Simulation summary

At the optB88-vdW//r2SCAN+rVV10 level, the reaction [CH3O]* + RuCp2 → C5H5* + [CH3O]Ru(C5H5)* (RuCp2 = bis(cyclopentadienyl)ruthenium) at a full inhibitor layer of trimethoxy(propyl)silane (bound by Si(nPr)(OMe)3 → SiC5H13O2* + CH3O*; 1.7 per nm²), less one molecule per cell, on clean (100) surface of TiN (1.78 nm² cell) (remark: not checked against measurements) shows an energy change of reaction from isolated reactants to adsorbed products of 0.53 eV and a reaction energy including product desorption, relative to the separated reactants of 2.39 eV.